Simulation summary

| crystal | case | theory | remark | result |
|---|---|---|---|---|
| cobalt–cadmium neutral-atom pair in isolation | lowest electronic state found, relative to the separate atoms | scalar-relativistic LDA | not checked against measurements | V(r = 0.7 Å) 589.0 eV; V(r = 0.8 Å) 351.3 eV; V(r = 0.9 Å) 219.9 eV; V(r = 1 Å) 140.9 eV; V(r = 1.1 Å) 90.79 eV; V(r = 1.2 Å) 57.98 eV |
| ZrO2:Sr (Pca2₁, 3.12% cation-site substitution, 1.56% of O sites vacant for charge balance) | clamped to the polar phase's (001) plane at +3% biaxial strain, in its own lowest orientation, one quasi-random Zr31SrO63 cell | r2SCAN+rVV10 | - | unit-cell volume per cation site 35.33 Å³; average in-plane normal stress, (σ1 + σ2)/2, tension positive 7.9 GPa |